Calculated properties

We ran r2SCAN+rVV10 on AgMg2AlSe4 in I-42m, No. 121 and found that its κL along the highest-κ direction at 300 K (r2SCAN, BTE) is 2.66 W m-1 K-1. When BeGa2O4 in R-3, No. 148 (temperature: 300) is calculated with r²SCAN, the κL along the highest-κ direction at 300 K (r2SCAN, BTE) is 19.38 W m-1 K-1, the direction-averaged phonon thermal conductivity of the isotopically pure crystal at 300 K from the Boltzmann transport equation with r2SCAN is 14.29 W m-1 K-1, the fractional four-phonon contribution to the inverse lifetime of heat-carrying phonons at 300 K from Boltzmann transport theory at the r2SCAN level is 5.1 %, the thermal-conductivity-weighted median phonon mean free path at 300 K from r2SCAN BTE calculations is 105.6 nm, the κph,a (300 K, r2SCAN BTE) is 11.54 W m-1 K-1 and the b-axis κl at T = 300 K obtained by solving the BTE with the r²SCAN functional is 11.54 W m-1 K-1.